We ran DFT-HSE06 on Heusler MgNi₂In and found that its volume is 14 Å³ per atom.

We ran DFT-PBEsol on Sr₂Si₂As₃P (#5) and found that its longitudinal speed of sound in a polycrystal is 4.367 km/s, its transverse speed of sound in a polycrystal is 2.274 km/s and its elastic Debye temperature is 262.4 K.

We ran DFT-r2SCAN on ordered Cd₀.₅Zn₀.₅Te (#156) and found that its formation energy is -0.5 eV per atom.

We ran CAM-B3LYP on SrCaMgS₃ (#15) and found that its lowest optical phonon at the zone centre (negative if imaginary) is -121.6 cm⁻¹.

When Sr₂CoZnO₂Se₂ (#156) is calculated with LDA+U (remark: not the ground state), the magnetic moment is 0.4 μB per atom.

We ran DFT-PBEsol on Ca3Bi2 (P-3m1) and found that its volume is 34 Å³ per atom.

We ran DFT-HSE06 on Ga2SbS4 (I4/m) (+0.8% biaxial strain in the (001) plane) (remark: doubtful: a missing or small moment may come from starting with too little spin, or none) and found that its density of states within about 0.2 eV of the Fermi level is 0.676 states/eV per atom.

We ran DFT-HSE06 on CsRbLi4I6 (C2/m) (remark: doubtful: it includes the strain energy of another functional's geometry) and found that its formation energy is -1.5 eV per atom.